Computed values

Cs2CaSn2S4 (space group C2/m, monoclinic) was studied in r²SCAN+rVV10, where its calculated band gap equals 1.24 eV.
Within r2SCAN meta-GGA, Cu2AgGa2 (space group Cmmm, orthorhombic) is found to have a plasma frequency of 7.26 eV, a rms Fermi velocity of 11.0 ×10⁵ m/s, a resistivity times mean free path of 10.8 ×10⁻¹⁶ Ω m², a lowest plasma frequency of 6.24 eV, a highest plasma frequency of 8.43 eV and a resistivity times mean free path along best axis of 8.60 ×10⁻¹⁶ Ω m².